DFT results

Formula, System, Theory, Remark, (+1/0) charge transition level above the VBM of amorphous In₂O₃ [eV], (0/-1) charge transition level above the VBM of amorphous In₂O₃ [eV], (-2/-3) charge transition level above the VBM of amorphous In₂O₃ [eV]
"near-interfacial V_In in an amorphous HfO₂/In₂O₃ bilayer, both layers amorphous", "d_int = 3.0 Å (in a-In₂O₃, from interface #1)", DFT-HSE06, one site in one model; a metastable level; the glass itself may hold the carrier; includes a wider rearrangement of the stack; this method missed its lab check, 1.60, 1.41, 1.35